Computed values

Calculations on Mo substituted for Al at the (211) twin boundary of the θ phase CuAl$_{2}$ (1.36 solute atoms per nm²) with LAK + Landauer transport (remark: the same calculation in r2SCAN missed its lab check on pure metals' clean boundaries; may include another fault beside the boundary; may not be converged) yield a specific resistance added to the clean boundary's of 0.106 fΩ m², a specific resistance of 1.05 fΩ m², a mean electron reflection probability of 49.6 % and a Landauer conductance per area of 0.4705 ×10¹⁵ S/m². With PBEsol+SOC + Landauer transport, we obtain for O solute at the Σ19(116)[1$\bar{1}$0] symmetric tilt GB in bcc W (interstitial, 3.23 solute atoms per nm²) (remark: the same calculation in r2SCAN missed its lab check on pure metals' clean boundaries; the functionals differ widely on the added resistance; may not be converged) a specific resistance added to the clean boundary's of 0.19 fΩ m², a specific resistance of 1.61 fΩ m², a mean electron reflection probability of 56.7 % and a Landauer conductance per area of 0.3515 ×10¹⁵ S/m².